{"compound": "Pb₃SSe₂", "space_group": "Immm", "system": "neutral antisite Se on the Pb sublattice (SePb) (site 2 of 2), 30-atom cell, from the pure elements", "method": "DFT (r2SCAN)", "remark": "doubtful: it includes the strain energy of another functional's geometry", "formation energy [eV]": 2.6}
{"compound": "inverse perovskite Sr₃PbO", "system": "neutral vacant Pb site (VPb), 40-atom cell, from the pure elements", "method": "optB88-vdW", "remark": "doubtful", "formation energy [eV]": 4.5}
{"compound": "In₃NPAs", "space_group": "P3m1", "system": "neutral antisite P on the N sublattice (PN), 24-atom cell, from the pure elements", "method": "MACE-MPA-0 (machine-learned potential)", "formation energy [eV]": -1.4}
{"compound": "NaKCl₂", "space_group": "R3̄m", "system": "neutral vacant K site (VK), 28-atom cell, from the pure elements", "method": "DFT (PBE)", "formation energy [eV]": 5.0}
{"compound": "SnSi₅Ge₆", "space_group": "Pm", "system": "neutral antisite Ge on the Si sublattice (GeSi) (site 4 of 5), 24-atom cell, from the pure elements", "method": "DFT (PBE)", "remark": "doubtful", "formation energy [eV]": 0.0}
{"compound": "MoSTe", "space_group": "Cm", "system": "neutral H interstitial, 27-atom cell, from the pure elements", "method": "MACE-MPA-0 (machine-learned potential)", "remark": "doubtful: it includes the strain energy of another functional's geometry", "formation energy [eV]": 0.6}
{"compound": "Y₂PdNiBi₂", "space_group": "R3m", "system": "neutral vacant Bi site (VBi) (4-fold site), 24-atom cell, from the pure elements", "method": "DFT (PBEsol)", "formation energy [eV]": 3.8}
{"compound": "rocksalt zirconium carbide", "system": "neutral vacant Zr site (VZr), 54-atom cell, Zr-rich", "method": "DFT (r2SCAN)", "formation energy [eV]": 9.7}
{"compound": "GeC₇", "space_group": "P4̄3m", "system": "neutral Li interstitial (Liᵢ), 64-atom cell, Ge-rich", "method": "DFT (r2SCAN)", "remark": "doubtful: it includes the strain energy of another functional's geometry", "formation energy [eV]": 5.3}
{"compound": "TaNbRu₆", "space_group": "P4/mmm", "system": "neutral vacant Ta site (VTa), 32-atom cell, from the pure elements", "method": "BLYP", "remark": "doubtful: it includes the strain energy of another functional's geometry", "formation energy [eV]": 2.4}
{"compound": "Hf₃InN₄", "space_group": "Pm3̄m", "system": "neutral vacant In site (VIn), 32-atom cell, from the pure elements", "method": "DFT (PBEsol)", "formation energy [eV]": -3.4}
{"compound": "In₂PAs", "space_group": "R3m", "system": "neutral antisite P on the In sublattice (PIn) (next to 3 As and 1 P), 28-atom cell, from the pure elements", "method": "SevenNet-0 (machine-learned potential)", "formation energy [eV]": 1.0}
{"compound": "In6P5Sb", "space_group": "P1", "system": "neutral P-on-In antisite (site 5 of 6), 36-atom cell, from the pure elements", "method": "DFT (r2SCAN)", "remark": "doubtful: it includes the strain energy of another functional's geometry", "formation energy [eV]": 2.9}
{"compound": "In₂GaSb₃", "space_group": "P3m1", "system": "neutral vacant Sb site (VSb) (next to 4 In), 24-atom cell, from the pure elements", "method": "PET-OMat-S (machine-learned potential)", "formation energy [eV]": 1.9}
{"compound": "Ti4NbN5", "space_group": "C2/m", "system": "neutral N vacancy (next to 2 Nb and 4 Ti), 30-atom cell, from the pure elements", "method": "DFT (PBE)", "formation energy [eV]": 2.1}
{"compound": "CuZnO2", "space_group": "P3m1", "system": "neutral O vacancy (next to 3 Cu and 1 Zn), 36-atom cell, from the pure elements", "method": "DFT (PBEsol)", "remark": "doubtful: it includes the strain energy of another functional's geometry", "formation energy [eV]": 2.3}
{"compound": "Si₇C", "space_group": "P4̄3m", "system": "neutral H interstitial (Hᵢ), 32-atom cell, Si-rich", "method": "DFT (PBE)", "formation energy [eV]": 0.2}
{"compound": "CdHg₂Te₃", "space_group": "P3m1", "system": "neutral antisite Cd on the Te sublattice (CdTe) (next to 4 Hg), 24-atom cell, from the pure elements", "method": "DFT (PBEsol)", "formation energy [eV]": 1.5}
{"compound": "K₂TaNbO₆", "space_group": "P4/mmm", "system": "neutral Li interstitial (Liᵢ), 30-atom cell, from the pure elements", "method": "SevenNet-0 (machine-learned potential)", "formation energy [eV]": -0.2}
{"compound": "Cu2ScAlO4", "space_group": "P2/m", "system": "neutral O interstitial, 32-atom cell, from the pure elements", "method": "DFT (PBEsol)", "formation energy [eV]": -0.3}
{"compound": "In2Ga4PSb5", "space_group": "Pm", "system": "neutral Sb-on-In antisite (next to 1 P and 3 Sb), 24-atom cell, from the pure elements", "method": "DFT (PBE)", "formation energy [eV]": 1.2}
{"compound": "ScInAl2N4", "space_group": "P3m1", "system": "neutral Sc vacancy, 32-atom cell, from the pure elements", "method": "vdW-DF-C09", "remark": "doubtful: it includes the strain energy of another functional's geometry", "formation energy [eV]": 10.2}
{"compound": "InGaPAs", "space_group": "R3m", "system": "neutral antisite As on the In sublattice (AsIn), 28-atom cell, from the pure elements", "method": "DFT (PBE)", "formation energy [eV]": 1.7}
{"compound": "Sb₄SeTe₅", "space_group": "P1̄", "system": "neutral vacant Sb site (VSb) (next to 2 Se and 4 Te), 30-atom cell, from the pure elements", "method": "r²SCAN+D3(BJ)", "remark": "doubtful: it includes the strain energy of another functional's geometry", "formation energy [eV]": 1.5}
{"compound": "VMoS₂Se₂", "space_group": "P6̄m2", "system": "neutral antisite Mo on the vanadium sublattice (Mo_V), 24-atom cell, from the pure elements", "method": "PBE+D3(BJ)", "formation energy [eV]": 0.2}
{"compound": "trinickel tetrasulfide", "space_group": "Fd3̄m", "system": "neutral interstitial S (Sᵢ), 28-atom cell, S-rich", "method": "PET-MAD-S 1.6 (machine-learned potential)", "formation energy [eV]": 3.2}
{"compound": "Sb₄S₃Te₃", "system": "neutral vacant Sb site (VSb) (next to 5 S and 1 Te) in a sheet, 20-atom cell, from the pure elements", "method": "PET-OMat-S (machine-learned potential)", "formation energy [eV]": 1.7}
{"compound": "RhPtAl₂", "space_group": "P4/mmm", "system": "neutral vacant Pt site (VPt), under -2.25% of biaxial strain in the (001) plane, 32-atom cell, from the pure elements", "method": "DFT (PBEsol)", "formation energy [eV]": 1.1}
{"compound": "tetragonal tungsten trioxide", "space_group": "P4/nmm", "system": "neutral vacant O site (VO) (next to 2 W), 32-atom cell, O-rich", "method": "DFT (PBEsol)", "formation energy [eV]": 3.7}
{"compound": "CsRbSnI₆", "space_group": "F4̄3m", "system": "neutral vacant Rb site (VRb), 36-atom cell, from the pure elements", "method": "DFT (PBEsol)", "formation energy [eV]": 3.8}
{"compound": "ScCuOTe", "space_group": "Pmm2", "system": "neutral vacant Sc site (VSc), 32-atom cell, from the pure elements", "method": "DFT (PBE)", "formation energy [eV]": 5.2}
{"compound": "LiSb", "space_group": "P4/mmm", "system": "neutral H interstitial (Hᵢ), 32-atom cell, Li-rich", "method": "TPSS", "remark": "doubtful: it includes the strain energy of another functional's geometry", "formation energy [eV]": 0.9}